Simulation summary

Within PBE, Ti₄P₂IBr in #187 (1/1 SL) is found to have a compression modulus of 84 GPa.
NaAgAu₂O₂ in #67 (2/2 SL) was studied in AM05, where its hole eff. mass (directional harmonic avg.) equals 0.444 mₑ.
NiAuMg₂ in #123 was studied in MACE-MPA-0 (machine-learned potential), where its E_f equals -0.4 eV per atom.
Sc₂TaNbAuAg in #8 (2/2 SL) was studied in PBE, where its density ρ equals 9.593 g/cm³, its mean nearest-neighbour distance equals 2.959 Å, its a-axis lattice constant equals 12.91 Å, its unit-cell parameter b equals 3.039 Å, its cell length c equals 12.14 Å and its angle β between the conventional lattice vectors a and c equals 103.6 deg.
Within r²SCAN+rVV10, a 2D sheet of BiSbSTe₂ (bilayer, one layer rotated by 180°, Te directly above Te) (remark: doubtful) is found to have an electron affinity of 5.5 eV.
BaNi2As2 in C2/m was studied in PBE, where its volume equals 20 Å³ per atom.
Within rev-vdW-DF2, a 2D sheet of gallium monosulfide (GaS) (bilayer, 180° twist, S above a hollow site) is found to have an electron affinity of 4.1 eV.
In experiments on NiS (P63/mmc), the formation enthalpy is -92.8 kJ/mol, or -0.481 eV/atom (NiAs type, 298 K). Within r²SCAN+rVV10, α-nickel sulphide (remark: doubtful: it includes the strain energy of another functional's geometry) is found to have an E_f of -0.4 eV per atom.